DFT results

[MACE-MPA-0 (machine-learned potential)] cubic ordered Al0.75Ga0.25 (Pm-3m, No. 221): bulk modulus B = 77 GPa
[DFT-PBEsol] orthorhombic AgSnTlS3 (Cmcm, No. 63), +1.6% isotropic strain within the (001) plane: cell volume per atom = 23.0 Å³ per atom
[rev-vdW-DF2] VNbO5 (P4/nmm), +1.5% uniaxial strain along [100]: hole conductivity effective mass (directional harmonic mean) = 2.311 m₀, strain energy = 1.263 meV/atom, axial stress under uniaxial loading (tensile positive) = 1.998 GPa
[DFT-PBEsol] orthorhombic Ni2PtAl5 (Imm2, No. 44): D(E) averaged from about 0.2 eV below to about 0.2 eV above EF = 0.282 states/eV per atom